Q: What does r2SCAN meta-GGA give for the symmetric Σ13 [001] tilt boundary on (510) planes in CsCl-type RuAl (remark: not checked against measurements)?
A: The work of separation is 3.94 J m⁻².

Q: What does RPBE give for CsCl-type NiAl(110) with 6.9 B/nm² at its interface with another CsCl-type NiAl(110) (listed from the bottom up, close-packed rows parallel) (remark: the same calculation in r2SCAN missed its lab check; an idealized interface; the parted faces rebuild; a lower structure may exist)?
A: The W_sep,min is 2.69 J m⁻².

Task: estimate the r2SCAN meta-GGA result for the coincidence interface of NiAl(110) with Al-terminated α-Al2O3(0001) (matched at 8:5 surface cells, rotated by 0°, Al2O3 strained by -1.8% and -3.7%) (remark: this method missed its lab check; an idealized interface; the partner is strained, as a thick film wouldn't be; a lower structure may exist; the conductor's atoms have changed the termination; the work of separation splits a layer arbitrarily).
Answer: ideal work of separation, with no transfer of interfacial atoms between the faces 2.88 J m⁻²

Q: What does RPBE give for the Σ21 coincidence site lattice (4-21)[11-2] symmetric tilt boundary in face-centred cubic Rh (remark: not checked against measurements)?
A: The work of separation is 3.15 J m⁻².

Q: What does DFT (PBEsol) give for the Σ7 (321)[-111] symmetric tilt grain boundary in rock-salt ZrN (remark: not checked against measurements)?
A: The work of separation is 2.91 J m⁻².

Q: What does r2SCAN meta-GGA give for the (32-52) twin in WC-type TaN (remark: not checked against measurements)?
A: The work of separation is 4.11 J m⁻².

Q: What does DFT (PBEsol) give for CsCl-type IrAl(110) with 3.2 O/nm² at its interface with another CsCl-type IrAl(110) (listed from the bottom up, close-packed rows parallel) (remark: the same calculation in r2SCAN missed its lab check; an idealized interface; the parted faces rebuild)?
A: The W_sep,min is 3.86 J m⁻².

Task: estimate the r2SCAN meta-GGA result for the (30-34) twin boundary in WC-type MoP (remark: not checked against measurements).
Answer: work of separation 3.16 J m⁻²

Q: What does DFT (PBEsol) give for the Σ3 (111)[1-10] symmetric tilt grain boundary in rock-salt TiN (remark: not checked against measurements)?
A: The work of separation is 7.27 J m⁻².

Task: estimate the r2SCAN meta-GGA result for the Σ49 (853)[-111] symmetric tilt grain boundary in fcc Ir (remark: not checked against measurements).
Answer: work of separation 4.57 J m⁻²

Task: estimate the r2SCAN meta-GGA result for the Σ43 (556)[1-10] symmetric tilt grain boundary in bcc Mo (remark: not checked against measurements).
Answer: work of separation 4.40 J m⁻²

Q: What does DFT (PBEsol) give for the Σ9 (221)[1-10] symmetric tilt grain boundary in bcc W (remark: not checked against measurements)?
A: The work of separation is 5.15 J m⁻².